PBEsol gives O6 Pb2 Re1 Zn1 [No. 87] a density of electronic states g(E) within roughly 0.4 eV on either side of the Fermi level of 0.428 states/eV per atom, a spin polarization near EF of 20.85 % and a maximum site-projected spin moment of 0.408 μB.

evGW0@PBEsol gives a neutral silver antisite on the arsenic site in Ag1 As1 Ca1 O4 [No. 82] (calculated in a cell of 28 atoms) (remark: doubtful) a calculated largest eigenvalue gap in the neighborhood of the Fermi level of 1.679 eV.

rSCAN gives Sb substituting for As in GeAs2Te4 [R-3m] (1 in 8) a calculated largest eigenvalue gap in the neighborhood of the Fermi level of 0.332 eV and a calculated HOMO-LUMO gap of 0.332 eV.

PET-OMAD-S (machine-learned potential) gives Nb1 Se8 V1 Y2 [No. 82] a ΔEf of -0.96 eV per atom.

r²SCAN gives Ag1 Ca2 In8 [No. 123] a length of lattice vector a of 4.809 Å and a unit-cell parameter c of 12.02 Å.

SevenNet-l3i5 (machine-learned potential) predicts that Cu5 Ni6 Ta1 [No. 10] (remark: without LO-TO splitting) has a highest-frequency Γ mode without LO–TO splitting of 269 1/cm.

r²SCAN predicts that germanium substituting for silicon in C1 La1 Mo2 Si2 [No. 123] (1 of 8 replaced) has a length of lattice vector a of 4.238 Å, a unit-cell parameter c of 5.500 Å, an average nearest-neighbor distance at the 5-coordinate dopant site of 2.624 Å and an atomic volume change ΔΩ/Ω0 of 0.454 %.

rev-vdW-DF2 predicts that Nb2 Pt1 Rh5 [No. 42] (closely spaced dopants) (remark: doubtful: the average over energy may be far from the value at the Fermi level itself, and can even change the other way) has a density of electronic states g(E) within roughly 0.4 eV on either side of the Fermi level of 0.600 states/eV per atom.